Calculated properties

Crystal	System	Theory	Remark	Infrared intensity (per cell, field normal to the surface) [km/mol]
(101)-oriented alpha-cristobalite SiO2 with 4.9 Q3 Si-OH surface sites per nm²	band of the Mo-O stretch of O bonded to Mo and Si (mixed with the Si-O stretch of O bonded to Mo and Si; one mode per cell) at the reacting site after the step O-MoCl4* + H2O → O-MoCl3(OH)* + HCl (earlier: MoCl5 binds at O-H and loses Cl as HCl), 1.6 nm² surface cell	rev-vdW-DF2	not checked against measurements; the product may have lower forms	360
hydroxylated wurtzite ZnO(10-10), with 3.0 terminal OH, 3.0 bridging OH and 3.0 H2O per nm²	band of the symmetric O-H stretch of hydrogen-bonded OH2 bonded to Zn (4 modes per cell), 1.3 nm² cell	rev-vdW-DF2	not checked against measurements	80